Simulation summary

We ran DFT-r2SCAN on a Mn<sub>2</sub>IrN(11-20) slab [P-6m2] (9.2 Å film) (remark: doubtful: the cells may be in different spin or electronic states, so their differences needn't come from the stated change) and found that its E<sub>vac</sub> − E<sub>F</sub> is 4.28 eV. We ran vdW-DF3-opt1 on a TaNi<sub>5</sub>(1 0 0) slab [Cmmm] (3.6 Å film) and found that its E<sub>vac</sub> − E<sub>F</sub> is 4.91 eV. When a VCr<sub>2</sub>Mn<sub>3</sub>(1 1 0) slab [P4/mmm] (9.9 Å film) is calculated with DFT-HSE06, the E<sub>vac</sub> − E<sub>F</sub> is 4.82 eV. We ran DFT-PBEsol on a (110)-oriented film of Sc<sub>5</sub>NiAg<sub>4</sub> (about 9 Å thick (on the ordered crystal's own axes), with Cd for the outermost Ag) and found that its E<sub>vac</sub> − E<sub>F</sub> is 3.84 eV. We ran DFT-r2SCAN on a Sr<sub>2</sub>Ti<sub>2</sub>Bi<sub>2</sub>OF<sub>2</sub>(1 0 0) slab [I4/mmm] (8.1 Å film) and found that its E<sub>vac</sub> − E<sub>F</sub> is 2.35 eV. We ran DFT-PBEsol on a Ni<sub>2</sub>AgSi(1 1 0) slab [P4/mmm] (7.7 Å film) and found that its E<sub>vac</sub> − E<sub>F</sub> is 4.64 eV. When a ZrPd<sub>4</sub>Al<sub>3</sub>(10-10) slab [R-3m] (6.3 Å film) is calculated with DFT-PBEsol, the E<sub>vac</sub> − E<sub>F</sub> is 4.04 eV. We ran r²SCAN+SOC on a TiPtAuCu(1 0 0) slab [I-4m2] (5.8 Å film) and found that its E<sub>vac</sub> − E<sub>F</sub> is 4.92 eV. When the (010) surface of Au7Ag5 [C2/m] (4.3 Å film) is calculated with BEEF-vdW, the E<sub>vac</sub> − E<sub>F</sub> is 5.13 eV. When the (010) surface of La3Ni4Ga2 [C2/m] (6.3 Å film) is calculated with DFT-PBEsol, the E<sub>vac</sub> − E<sub>F</sub> is 3.22 eV. When a PtAu(1 0 0) slab [Cmmm] (9.7 Å film) is calculated with DFT (LDA), the E<sub>vac</sub> − E<sub>F</sub> is 5.17 eV. We ran DFT-r2SCAN on a CaPdAgSi<sub>2</sub>(1 0 0) slab [I-4m2] (6.3 Å film) and found that its E<sub>vac</sub> − E<sub>F</sub> is 4.15 eV. When a (110)-oriented film of CaP<sub>3</sub> (about 11 Å thick, with Sb for the outermost P) is calculated with DFT-HSE06, the E<sub>vac</sub> − E<sub>F</sub> is 4.48 eV. We ran DFT-HSE06 on the (010) surface of Sr2Ag2Ge [C2/c] (8.9 Å film) and found that its E<sub>vac</sub> − E<sub>F</sub> is 2.85 eV. When a UBC(1 0 0) slab [Cmcm] (7.2 Å film) is calculated with DFT-PBEsol, the E<sub>vac</sub> − E<sub>F</sub> is 3.41 eV. When a (110) film of Ti3Co2Cu (about 8 Å thick, with Ir for the outermost Co) is calculated with DFT-HSE06 (remark: doubtful), the E<sub>vac</sub> − E<sub>F</sub> is 4.32 eV.